Calculations on a nanosheet of PbSe (lead selenide) (on the lattice of SnSe) with PW91 (remark: doubtful: a control may not isolate what it is meant to, or may not be quite as described) yield a lowest q = 0 optical phonon frequency ν_opt (minus sign if imaginary) of 38.14 1/cm.

Calculations on FeZnO2 (C2/m) with GGA-PBEsol (remark: not the ground state) yield a mean Zn-site bond distance (CN = 6) of 2.129 angstrom.

With PET-OMAD-S (machine-learned potential), we obtain for Pb6C5Ge (Pmm2) a cell volume per atom of 20.1 Å³/atom.

With GGA-PBEsol, we obtain for Ni7Al2Ge2 (P-6m2) (-2.25% biaxial strain in the (0001) plane) a (0001) out-of-plane strain of 1.210 %.

Calculations on ZrCu (Pm-3m) with EAM (force field) yield a cell volume per atom of 16.2 Å³/atom.

Calculations on Ba3ZrNb2O9 (P4/mmm) with PW91 (remark: doubtful: it includes the strain energy of another functional's geometry) yield a formation energy from the elements of -3.17 eV/atom.

Calculations on Ge5SiN8 (R-3m) (+1.5% biaxial strain in the (0001) plane) with PET-OMat-S+D3(BJ) (machine-learned potential) yield a cell volume per atom of 10.0 Å³/atom.

With PET-OMAD-S (machine-learned potential), we obtain for Nb2CSi (Pmmn) a cell volume per atom of 13.9 Å³/atom.

With MACE-MPA-0+D3(BJ) (machine-learned potential), we obtain for Cu2InAlO4 (P-3m1) (+3.6% uniaxial strain along [1-100], other dimensions held) (remark: without LO-TO splitting) an ω_max(Γ) of 709 1/cm.

With GGA-PBE, we obtain for HfWTi2Si4 (Pm) (+2% biaxial strain in the (010) plane) a cell volume per atom of 15.5 Å³/atom.

With DFT-LDA, we obtain for SnSi4CGe4 (Cm) (+0.8% biaxial strain in the (001) plane) a DOS within ~0.2 eV of EF of 0.080 states/eV per atom.

With GGA-PBEsol, we obtain for CuInAsCl (I212121) (+3.6% biaxial strain in the (001) plane) a strain energy of 9.360 meV per atom and an avg. in-plane stress (+ = tension) of 1.800 GPa.

With GGA-PBEsol, we obtain for LiVSe2 (R-3m) a Fermi-level density of states of 1.468 states/eV per atom, an average band velocity magnitude at EF of 0.886 10⁵ m/s, a DOS spin polarization near EF of 100 % and a maximum local spin moment of 1.800 μ_B.

Calculations on CuAsCl4 (C2/m) with PET-OMAD-S+D3(BJ) (machine-learned potential) yield a lowest q = 0 optical phonon frequency ν_opt (minus sign if imaginary) of -89.96 1/cm.

With HSE06@PBE, we obtain for PbSrPt2O6 (P-6m2) (on the lattice of BaSrPt2O6) a calculated lowest direct bandgap of 2.843 eV.

With PET-OMAD-S (machine-learned potential), we obtain for FeCoAs2 (Pmn21) (-1.2% biaxial strain in the (001) plane) a strain energy of 3.668 meV per atom and an avg. in-plane stress (+ = tension) of -3.755 GPa.

With r2SCAN+D3(BJ), we obtain for Sn2S3Se (P3m1) (on the lattice of W2S3Se) a DOS within ~0.2 eV of EF of 0.333 states/eV per atom.

Calculations on PtCuAl2 (P3m1) with SevenNet-0 (machine-learned potential) yield a bulk elastic modulus of 119 GPa.

With MACE-MPA-0 (machine-learned potential), we obtain for MnFePtAl (F-43m) a cell volume per atom of 13.5 Å³/atom.

With r2SCAN meta-GGA, we obtain for CoNi3Si8 (Cmmm) (+4.5% shear strain between [100] and [001]) a DOS within ~0.4 eV of EF of 0.163 states/eV per atom, a strain energy of 4.873 meV per atom and a shear stress of 2.540 GPa.

Calculations on AgCrTe2 (P-3m1) with vdW-DF-cx yield a cell volume per atom of 23.1 Å³/atom.

Calculations on FeCoPtNi (Pmmm) (-1.5% uniaxial strain along [010], other dimensions held) with GGA-PBEsol yield a maximum local spin moment of 2.822 μ_B and an applied uniaxial stress (σ > 0 for tension) of -5.029 GPa.

With PBE+D3(BJ), we obtain for SbVS4 (P3m1) (-1% biaxial strain in the (0001) plane) a cell length a of 3.434 angstrom, a length of lattice vector c of 11.53 angstrom, a ρ of 4.247 g/cm³, a nearest-neighbor distance averaged over all atoms of 2.488 angstrom, a shortest Sb–neighbor distance in the first coordination shell of 2.578 angstrom and a longest Sb bond length in the first coordination shell of 2.578 angstrom.

Calculations on Ba2SrSeO6 (Fm-3m) with GGA-PBEsol (remark: doubtful) yield a directionally averaged hole effective mass (harmonic mean) of 1.886 m0.

Calculations on CuPt-ordered InGaAs2 (R3m) with DFT-LDA yield an elastic stiffness coefficient c44 of 30.75 GPa.

With optB88-vdW, we obtain for ScB2As3 (P-6m2) a formation energy from the elements of 0.12 eV/atom.

With GGA-PBEsol, we obtain for Ba2ZrHfO6 (P4/mmm) a ρ of 7.363 g/cm³, a nearest-neighbor distance averaged over all atoms of 2.249 angstrom, a cell length a of 5.889 angstrom, a length of lattice vector c of 4.164 angstrom and a mean Hf-site bond distance (CN = 6) of 2.075 angstrom.

With r2SCAN meta-GGA, we obtain for Mo2SSeTe2 (P-6m2) (P-6m2 order with 14% unlike pairs) (remark: doubtful: it includes the strain energy of another functional's geometry) an E − E(P3m1 ordering) of 0.696 meV per atom.

With r2SCAN meta-GGA, we obtain for TiTaRu2 (P4/mmm) a DOS within ~0.2 eV of EF of 0.750 states/eV per atom and an average band velocity magnitude at EF of 3.294 10⁵ m/s.

With GGA-PBE, we obtain for Cs2CuInBr6 (I4/mmm) a ρ of 4.376 g/cm³, a nearest-neighbor distance averaged over all atoms of 2.824 angstrom, a cell length a of 8.118 angstrom, a length of lattice vector c of 10.64 angstrom and a mean Cu-site bond distance (CN = 6) of 2.822 angstrom.

With DFT-LDA, we obtain for Ta2S5 (Cmmm) (at 4.5 GPa) a cell volume per atom of 22.0 Å³/atom.

With GGA-PBEsol, we obtain for a nanosheet of InSe (indium monoselenide) (+3% biaxial strain in its plane) (remark: without LO-TO splitting) an ω_max(Γ) of 217 1/cm.